Simulation summary

HfZrO4 (space group Pc), Si on Hf's site next to a vacancy of Zr, polar orthorhombic phase, Hf and Zr in alternate (001) planes, charge -4, C1 symmetry, local vibrational mode: the 2nd highest of 4, mainly a stretch of O-Si by HSE06 at r2SCAN's lattice (remark: its lab check passed, but had no case like this) → harmonic wavenumber ν̃ 905 cm-1
the reaction CH3Cl* → CH3* + Cl* on Si-terminated MnP-type RhSi(011) (axes b < a < c) by rev-vdW-DF2 → d$_{TS}$(C-Cl), breaking bond 2.33 Å, rigid-slab imaginary frequency at the first-order saddle point, given as a positive number 368 cm-1, net Bader charge of the adsorbate at the transition state -0.34 e, ΔZPE‡ (forward) -0.07 eV
isolated Co atom on Cu(111) precovered with 1/4 monolayer of S by r2SCAN+rVV10 (remark: the added element's arrangement is assumed) → shortest interatomic distance to S at the top of the lowest hopping barrier 2.38 Å, elevation above the unadsorbed surface's outermost atom at the activated state of the easiest hop 0.30 Å, q$_{Bader}$ at the saddle point of the easiest hop 0.69 e, abs(μ$_{spin}$) on the adatom (Hirshfeld, easiest-hop saddle) 2.10 μB
gaseous GeEt3, name: triethylgermanium by B2GP-PLYP-D3(BJ)//ωB97X-D3(BJ) (remark: not checked against measurements) → ionisation energy (vertical) 6.98 eV, first adiabatic ionization energy 6.03 eV, electron affinity (vertical) 0.55 eV, EA_ad 1.25 eV, vertical detachment energy (VDE) of the anion 1.76 eV
gaseous MnCl(CO)5⁺, doublet, cation of: pentacarbonylchloromanganese by ωB97X-D3(BJ) (remark: a ground state's spin is unsure) → E$_{ZPE}$ 1.173 eV
one CO molecule on free-standing pristine hexagonal bilayer SiO2, in its physisorption well by r2SCAN+rVV10 → O-C bond length in the molecule 1.136 Å, largest sheet-atom displacement 0.01 Å, total spin magnetic moment 0.00 μB
amorphous indium gallium zinc oxide with an atomic ratio of In:Ga:Zn = 1:1:2, Zn atom (bonded to 4 O at 1.95 to 2.15 Å), no defects, quench #3 by HSE06 on r2SCAN geometries (remark: such values missed their lab check; a learned potential made the glass) → ⁶⁷Zn C_Q 26.6 MHz
CO(ads) on Ru(0001) by detailed balance with unit sticking on r2SCAN+rVV10//rev-vdW-DF2 (remark: the same calculation in rev-vdW-DF2 missed its lab check on binding energies) → log10 k$_{des}$ (s⁻¹) at 200 °C -7.3, log10 k$_{des}$ (s⁻¹) at 300 °C -3.4, log10 k$_{des}$ (s⁻¹) at 400 °C -0.6
amorphous In-Ga-Zn oxide (In:Ga:Zn = 2:1:1), Zn atom (bonded to 4 O at 1.97 to 2.04 Å), defect-free, quenched sample 3 by LAK on r2SCAN geometries (remark: such values missed their lab check; a learned potential made the glass) → ⁶⁷Zn C_Q 18.6 MHz
the gas-phase dissociative electron attachment e⁻ + ZnCl(dmae) → Zn(dmae)⁻ (rearranged) + Cl, dmae: 2-dimethylaminoethoxo by r2SCAN-D4//ωB97X-D3(BJ) (remark: not checked against measurements) → minimum energy thermochemically required for the reaction at 0 K 3.51 eV
3R-MoS2 (space group R3m), Sn on Mo's site, in the growth that favours it most, with chemical potentials relative to the elements of -0.52 eV for Sn and -1.93 eV for Mo by r2SCAN+rVV10 with HSE06 band edges (remark: not checked against measurements) → formation energy in the +1 charge state with the Fermi level at the valence band maximum 4.08 eV, formation energy in the 0 charge state with the Fermi level at the valence band maximum 3.97 eV, formation energy in the -1 charge state with the Fermi level at the valence band maximum 4.33 eV, formation energy in the -2 charge state with the Fermi level at the valence band maximum 5.25 eV, energy of defect formation with the Fermi level at the gap centre 3.62 eV
gas-phase reaction HfCl4 + Si(OH)(OSiH3)3 → Hf(OSi(OSiH3)3)Cl3 + HCl, second reactant: a molecular model of a lone silanol; surface modeled: silica by ωB97M-V//ωB97X-D3(BJ) (remark: not checked against measurements) → heat of reaction ΔH at 298 K -15.8 kJ mol⁻¹, reaction Gibbs energy Δ$_r$G at 100 °C and 1 bar 2.7 kJ mol⁻¹, reaction Gibbs energy Δ$_r$G at 200 °C and 1 bar 7.9 kJ mol⁻¹, reaction Gibbs energy Δ$_r$G at 300 °C and 1 bar 13.2 kJ mol⁻¹, reaction Gibbs energy Δ$_r$G at 400 °C and 1 bar 18.4 kJ mol⁻¹